Computed values

r²SCAN predicts that ordered Mo5Ge0.4Si1.6 [I41/amd, No. 141] (no spin) has a formation energy of -0.23 eV/atom.